Formula  Space group  System  Method  Result
tetragonal Hf5SnSb2  I4/mcm, no. 140  (101)-oriented surface, 10.0 Å thick  hybrid DFT (HSE06)  calculated energy band gap 0.00 eV
orthorhombic Sr2Pt3AgGe4  C222, no. 21  aluminum-on-germanium substitution (Al_Ge) (site 3 of 3), sublattice concentration 1/12  DFT (r2SCAN)  near-Fermi-level density of states (DOS, window half-width ≈ 0.4 eV) 0.431 states/eV per atom